DFT results

Task: estimate the r2SCAN+rVV10 result for the band of the rock of CH3 bonded to O (mixed with the O-C stretch of CH3 bonded to O; 7 modes per cell) at the reacting site after the step Si-H* + Hf(OMe)4 → Si-Hf(OMe)3* + MeOH on hydrogen-terminated silicon (100)-(2×1) with one hydrogen atom at each end of every dimer (1.2 nm² per periodic cell) (remark: the product may have lower forms).
Answer: harmonic wavenumber (intensity-weighted mean) 1177 cm-1 and harmonic wavenumber with D in place of H 993 cm-1

Task: estimate the r2SCAN+rVV10 result for the band of the antisymmetric Ti-O stretch of OH bonded to three Ti (2 modes per cell) at the reacting site before the step O-H* + SiMe3(NMe2) → O-SiMe3* + HNMe2 on TiN(111) with one monolayer of O continuing the lattice at the next N sites, every third O carrying H (0.9 nm² per periodic cell) (remark: such values missed their lab check in r2SCAN+rVV10; an idealized termination; less sure, as it couples to atoms that were held).
Answer: harmonic wavenumber (intensity-weighted mean) 333 cm-1 and harmonic wavenumber with D in place of H 304 cm-1

Task: estimate the PBEsol at r2SCAN's lattice result for a Zn(Ga)-Hᵢ pair in zinc-blende GaAs (charge 0, C3v symmetry, local vibrational mode: the 2nd highest of 2, a bend or wag of H across its bonds to As and Zn, 2-fold degenerate).
Answer: harmonic wavenumber (64-site cell, one k-point) 374 cm-1

Q: What does PBEsol give for the band of the Si-O stretch of OH bonded to Si (mixed with the motion of the slab's own bonds; bend of OH bonded to Si; the lower in wavenumber of 2 such; one mode per cell) at the reacting site after the step O-HfI3* + H2S → O-HfI2(SH)* + HI (earlier: HfI4 binds at O-H and loses I as HI) on α-cristobalite SiO2(101) with 4.9 single silanols per nm² (1.6 nm² cell) (remark: such values missed their lab check in r2SCAN+rVV10; the product may have lower forms)?
A: The harmonic wavenumber is 933 cm-1.

Task: estimate the r2SCAN+rVV10 result for a gain peak (mostly the bend of NH bonded to Ru and Si) in the infrared difference spectrum (after less before, reacting groups only, field normal to the surface, 20 cm-1 line width) of the step N-H* + RuCp2 → N-Ru(C5H5)* + CpH on (0001) surface of β-Si₃N₄ bearing 6.0 NH₂ and 6.0 NH per square nanometer (1.5 nm² per periodic cell) (remark: such values missed their lab check in r2SCAN+rVV10; the product may have lower forms).
Answer: harmonic wavenumber 1029 cm-1

Task: estimate the r2SCAN+rVV10 result for the band of the symmetric C-H stretch of CH3 bonded to N (one mode per cell) at the reacting site after the step SiMe3(NMe2) → SiMe3* + NMe2* on bare Al(111) surface (1.1 nm² per periodic cell) (remark: such values missed their lab check in r2SCAN+rVV10; the product may have lower forms).
Answer: harmonic wavenumber 2906 cm-1, anharmonic wavenumber (Morse estimate) 2771 cm-1 and harmonic wavenumber with D in place of H 2089 cm-1

Q: What does r2SCAN give for a Hᵢ-Hᵢ pair in alpha-SnO (charge +2, C1 symmetry, local vibrational mode: the 6th highest of 6, a bend or wag of H across its bond to O) (remark: the structure may be metastable in r2SCAN)?
A: The harmonic wavenumber is 723 cm-1 and the harmonic wavenumber (¹⁸O in place of ¹⁶O at an O 0.98 Å from the defect's H) is 722 cm-1.

Task: estimate the HSE06 at r2SCAN's lattice result for a Be(In)-Sn(In) pair in zinc-blende InP in F4̄3m, No. 216 (charge 0, Cs symmetry, local vibrational mode: the highest of 6).
Answer: harmonic wavenumber (64-site cell, one k-point) 470 cm-1

Task: estimate the r2SCAN+rVV10 result for the band of the bend of OH bonded to Ga and In (mixed with the bend of OH bonded to two Zn; the lower in wavenumber of 2 such; one mode per cell) at the reacting site before the step O-SiH3* + H2O → O-SiH2(OH)* + H2 (earlier: SiH3(NiPr2) binds at O-H and loses NiPr2 as HNiPr2) on amorphous InGaZnO₄ slab bearing 6.9 OH per square nanometer of surface (1.2 nm² per periodic cell) (remark: such values missed their lab check in r2SCAN+rVV10; one small patch, and a learned potential made the glass).
Answer: harmonic wavenumber 788 cm-1 and harmonic wavenumber with D in place of H 571 cm-1

Q: What does PBEsol give for the band of the Al-N stretch of NH bonded to Al and Mo (mixed with the Mo-N stretch of NH bonded to Al and Mo; one mode per cell) at the reacting site after the step N-H* + MoO2Cl2 → N-MoO2Cl* + HCl on AlN(10-10), with one NH2 on each top Al and one H on each top N (0.9 nm² cell) (remark: the product may have lower forms)?
A: The harmonic wavenumber is 791 cm-1.

Task: estimate the PBEsol result for the band of the rock of CH3 bonded to Al (mixed with the rock of CH3 bonded to Al and Hf; 2 modes per cell) at the reacting site after the step O-H* + AlMe3 → O-AlMe2* + CH4 on hydroxylated monoclinic HfO2(-111), with 2.3 terminal OH and 2.3 bridging OH per nm² (1.3 nm² cell) (remark: such values missed their lab check in r2SCAN+rVV10; the product may have lower forms).
Answer: harmonic wavenumber (intensity-weighted mean) 664 cm-1

Task: estimate the PBEsol at r2SCAN's lattice result for a vacancy of O next to interstitial H in ZrSiO4 in I41/amd (charge +1, Cs symmetry, local vibrational mode: the highest of 2, mainly a stretch of Si-H) (remark: the H fills the vacancy; rough, as the stretch pulls hard on its neighbours).
Answer: harmonic wavenumber 1956 cm-1

Task: estimate the r2SCAN+rVV10 result for the band of the O-H stretch of weakly hydrogen-bonded OH bonded to Si (one mode per cell) on amorphous Si₂N₂O with 1.7 NH₂/nm², 3.4 OH/nm² and 3.4 NH/nm² (1.2 nm² per periodic cell) (remark: such values missed their lab check in r2SCAN+rVV10; one small patch, and a learned potential made the glass).
Answer: harmonic wavenumber 3750 cm-1 and harmonic wavenumber with D in place of H 2730 cm-1

Task: estimate the r2SCAN result for a Ca(Zr)-N(O) pair in monoclinic ZrO₂ (charge +3, at a 3-fold site of O, C1 symmetry, local vibrational mode: the 3rd highest of 3) (remark: its lab check passed, but had no case like this; the structure may be metastable in r2SCAN).
Answer: harmonic wavenumber 892 cm-1 and harmonic wavenumber (¹⁵N in place of ¹⁴N at the defect's N) 888 cm-1

Task: estimate the r2SCAN+rVV10 result for a gain peak (mostly the O-H stretch of weakly hydrogen-bonded OH bonded to two Al) in the infrared difference spectrum (after less before, reacting groups only, field normal to the surface, 20 cm-1 line width) of the step O-SiMe3* + Al2Me6 → O-Al2Me5* + SiMe4 (earlier: SiMe3(NMe2) binds at O-H and loses NMe2 as HNMe2) on OH-terminated α-Al₂O₃(0001) with 15.3 bridging OH nm⁻² (1.4 nm² per periodic cell) (remark: such values missed their lab check in r2SCAN+rVV10; the product may have lower forms).
Answer: harmonic wavenumber 3786 cm-1

Q: What does rev-vdW-DF2 give for the band of the umbrella of SiH3 bonded to Ge (one mode per cell) at the reacting site after the step SiH4(g) → SiH3* + H* (at the two atoms of one dimer (bare Ge and bare Ge)) on Ge(001)-(2×1):Cl surface (termination intact outside the sites involved) (2.6 nm² per periodic cell) (remark: the product may have lower forms)?
A: The harmonic wavenumber is 801 cm-1.

Q: What does PBEsol give for the band of the Mo-Cl stretch of Cl bonded to Mo (one mode per cell) at the reacting site after the step MoO2Cl2 → MoOCl2* + O* on bare Ir(111) surface (1.0 nm² per periodic cell) (remark: such values missed their lab check in r2SCAN+rVV10; the product may have lower forms)?
A: The harmonic wavenumber is 411 cm-1.

Q: What does RPBE at r2SCAN's lattice give for a vacancy of O next to interstitial H in hexagonal La2O3 in P-3m1 (charge +1, at a 6-fold site of O, D3d symmetry, local vibrational mode: the 2nd highest of 2, 2-fold degenerate) (remark: the H fills the vacancy)?
A: The harmonic wavenumber (70-site cell, one k-point) is 716 cm-1.

Task: estimate the r2SCAN result for O on S's site next to Ti on Mo's site in 2H-MoS2 in P63/mmc (2H polytype, at the measured lattice, charge -1, Cs symmetry, local vibrational mode: the 2nd highest of 3) (remark: may lie within the host's longitudinal optical band).
Answer: harmonic wavenumber 492 cm-1

Task: estimate the PBEsol result for the band of the C-C stretch of CH bonded to two C and Co (the lower in wavenumber of 2 such; one mode per cell) at the reacting site after the step CoCp(CO)2 → Co(C5H5)(CO)* + CO* on bare Rh(111) surface (1.0 nm² per periodic cell) (remark: such values missed their lab check in r2SCAN+rVV10; the product may have lower forms).
Answer: harmonic wavenumber 1120 cm-1

Q: What does rev-vdW-DF2 give for the band of the rock of CH3 bonded to C (mixed with the antisymmetric N-C stretch of CH bonded to two C and N; the highest in wavenumber of 5 such; 2 modes per cell) at the reacting site after the step SiH3(NiPr2) → SiH3* + NiPr2* on bare Ru(0001) surface (1.0 nm² per periodic cell) (remark: such values missed their lab check in r2SCAN+rVV10; the product may have lower forms)?
A: The harmonic wavenumber (intensity-weighted mean) is 1138 cm-1.

Task: estimate the HSE06 at r2SCAN's lattice result for an Al(Zn)-Mg(Zn) pair in B4 ZnO (charge +1, Cs symmetry, local vibrational mode: the highest of 9) (remark: its lab check passed, but had no case like this).
Answer: harmonic wavenumber 700 cm-1

Task: estimate the PBEsol at r2SCAN's lattice result for B(Mg) in MgO in Fm3̄m, No. 225 (charge +1, C3v symmetry, local vibrational mode: the 2nd highest of 3, mostly of atoms other than the defect's B) (remark: its lab check passed, but had no case like this).
Answer: harmonic wavenumber 837 cm-1

Task: estimate the r2SCAN result for a B(Si)-P(Si) pair in 4H-SiC (4H polytype, charge 0, Cs symmetry, local vibrational mode: the 3rd highest of 3 found about its light atoms, in a phonon gap) (remark: its lab check passed, but had no case like this; the defect has a further local mode, which wasn't calculated).
Answer: harmonic wavenumber 678 cm-1 and harmonic wavenumber (¹⁰B in place of ¹¹B at the defect's B) 685 cm-1

Q: What does r2SCAN give for a N(O)-Sb(Sn) pair in tetragonal rutile SnO₂ (charge 0, Cs symmetry, local vibrational mode: the only one) (remark: its lab check passed, but had no case like this)?
A: The harmonic wavenumber is 873 cm-1, the harmonic wavenumber (¹⁵N in place of ¹⁴N at the defect's N) is 848 cm-1 and the harmonic wavenumber (¹⁸O in place of ¹⁶O at a nearby O) is 870 cm-1.

Task: estimate the r2SCAN result for a Si(Ga)-V(In) pair in CuAu-I ordered InGaAs₂ (In and Ga in alternate (001) planes (the real alloy is mostly random), charge 0, C1 symmetry, local vibrational mode: the 2nd highest of 3) (remark: a nearby empty level may soften the modes too much).
Answer: harmonic wavenumber 341 cm-1, harmonic wavenumber (64-site cell, one k-point) 339 cm-1 and harmonic wavenumber (³⁰Si in place of ²⁸Si at the defect's Si) 331 cm-1

Q: What does rev-vdW-DF2 give for the band of the skeletal bend at CH bonded to two C and two W (mixed with the W-C stretch of CH bonded to two C and W; one mode per cell) at the reacting site after the step RuCp2 → Ru(C5H5)* + C5H5* on bare W(110) (1.1 nm² cell) (remark: such values missed their lab check in r2SCAN+rVV10; the product may have lower forms)?
A: The harmonic wavenumber is 597 cm-1.

Q: What does r2SCAN give for a C(O)-F(O) pair in bixbyite In₂O₃ (charge +1, C1 symmetry, local vibrational mode: the 3rd highest of 3, mostly of atoms other than the defect's C and F, in a phonon gap) (remark: its lab check passed, but had no case like this; may lie within the host's longitudinal optical band)?
A: The harmonic wavenumber is 275 cm-1.

Task: estimate the HSE06 at r2SCAN's lattice result for Ca on Ga's site next to interstitial F in wurtzite GaN in P63mc (charge -1, C1 symmetry, local vibrational mode: the 2nd highest of 9, mostly of atoms other than the defect's F) (remark: may lie within the host's longitudinal optical band).
Answer: harmonic wavenumber 784 cm-1

Q: What does PBEsol at r2SCAN's lattice give for F(Te) in zinc-blende CdTe in F4̄3m, No. 216 (charge +1, C2v symmetry, local vibrational mode: the 2nd highest of 2)?
A: The harmonic wavenumber (64-site cell, one k-point) is 194 cm-1.

Task: estimate the HSE06 at r2SCAN's lattice result for interstitial H next to interstitial O in cubic Y2O3 in Ia-3 (charge -1, C1 symmetry, local vibrational mode: the 3rd highest of 5, a bend or wag of H across its bond to O).
Answer: harmonic wavenumber 794 cm-1

Task: estimate the HSE06 at r2SCAN's lattice result for a Be(B)-Hᵢ pair in cubic BN (charge 0, Cs symmetry, local vibrational mode: the highest of 2, mainly a stretch of N-H) (remark: rough, as the stretch pulls hard on its neighbours).
Answer: harmonic wavenumber 3352 cm-1